1. rubidium strontium cobalt bromide (RbSrCo2Br8) [P-1]: r²SCAN+U+rVV10 hole effective mass along the c axis 1.6 m₀, hole mass 14° off the a-axis 15 m₀, effective hole mass at 14 degrees from the direction perpendicular to the a–c plane 33 m₀
2. Ba7PdB6O18 [R-3]: r²SCAN shifted to the HSE06 gap RI (long-wavelength limit) 1.92, optical dielectric constant 3.70, n(589 nm) 2.03, long-wavelength birefringence 0.030, birefringence at a wavelength of 589 nm 0.053, Abbe number Vd 7.5
3. intermetallic CaAg4Al6 [P-6m2]: DFT (r2SCAN) 450 nm reflectance 65 %, 550 nm reflectance 64 %, 633 nm reflectance 69 %, 650 nm reflectance 69 %
4. calcium bismuth tantalum oxide (CaBiTaO6) [P-31c]: DFT (r2SCAN) Ta–O nearest-neighbor distance 2.00 Å, Bi–O nearest-neighbor distance 2.10 Å, Ca–O nearest-neighbor distance 2.42 Å
5. intermetallic Rh2ZnSn2 [P4/mbm]: DFT (r2SCAN) (remark: metallic, and in good metals electrons carry most of the heat) Pugh's ductility index (B/G) 3.38, compressional wave velocity 4.55 km s⁻¹, transverse speed of sound 2.09 km s⁻¹, Debye-averaged speed of sound 2.36 km s⁻¹, Debye temperature θD 271 K, κL,min 0.72 W m-1 K-1
6. strontium ruthenium rhodium silicide (Sr2RuRhSi2) [P-4m2]: DFT (r2SCAN) imaginary dielectric function ε2 (interband only) at 3 eV 7.4, imaginary dielectric function ε2 (interband only) at 5 eV 4.5
7. intermetallic BaSrMgBi2 [Cmc21]: r²SCAN+rVV10 hole effective mass along the c axis 0.15 m₀, hole effective mass along a 0.79 m₀, hole effective mass along b 1.0 m₀
8. C24H28O11S2 [C2]: r²SCAN+rVV10 calculated E_gap 4.3 eV
9. gadolinium indium chloride (GdInCl6) [C2]: r²SCAN+rVV10 magnetic polarization J 0.36 T
10. Sr5Ga6O14 [P21/c]: DFT (r2SCAN) elastic modulus c44 38.4 GPa, elastic modulus c55 18.4 GPa, elastic modulus c66 52.3 GPa, elastic modulus c15 4.7 GPa, elastic modulus c25 6.2 GPa, elastic modulus c35 15.3 GPa
11. Hf2NiAl8 [P4/mmm]: DFT (r2SCAN) formation energy -0.4 eV per atom
12. O2SnF5 [C2]: r²SCAN+rVV10 elastic modulus c11 34.3 GPa, elastic modulus c12 5.3 GPa, elastic modulus c13 16.7 GPa, elastic modulus c22 175 GPa, elastic modulus c23 6.7 GPa, elastic modulus c33 40.8 GPa